Simulation summary

strained cells' stresses (r2SCAN) gives CdCuAgSiSe4 in I-4 (temperature: 600, bands: hse06, carriers: electrons, doping: 19) a longitudinal elastic constant supplied to AMSET of 86 GPa.

strained cells' stresses (r2SCAN+rVV10) gives AlZn2AgTe4 in I-42m a longitudinal elastic constant supplied to AMSET of 79 GPa.

strained cells' stresses (r2SCAN+U) predicts that Ca3Cu2As4O16 in P1 has a longitudinal elastic constant supplied to AMSET of 64 GPa.

strained cells' stresses (r2SCAN) gives In5CuSe4S4 in P-42m a longitudinal elastic constant supplied to AMSET of 60 GPa.

strained cells' stresses (r2SCAN) predicts that In4Y4O11 in P1 has a longitudinal elastic constant supplied to AMSET of 217 GPa.

strained cells' stresses (r2SCAN+rVV10) predicts that In2BaTe4 in Cccm has a longitudinal elastic constant supplied to AMSET of 43 GPa.

strained cells' stresses (r2SCAN+rVV10) predicts that HgLiI3 in Cmc21 has a longitudinal elastic constant supplied to AMSET of 24 GPa.

strained cells' stresses (r2SCAN) gives Ca6Sn2NF in Fm-3m (temperature: 600, bands: hse06, carriers: holes, doping: 19) a longitudinal elastic constant supplied to AMSET of 108 GPa.